Calculated properties

compound & symmetry & system & method & result \\
\hline
monoclinic Ni8As2P & C2/m & (001)-plane biaxial strain: -1.6% & HISS & calculated bandgap 0.0 eV \\
tetragonal Rb2SnH5F & I4mm & - & hybrid DFT (HSE06) & length of lattice vector a 5.937 Å; c 9.194 Å; ρ 3.214 g cm⁻³; average nearest-neighbor distance 2.126 Å \\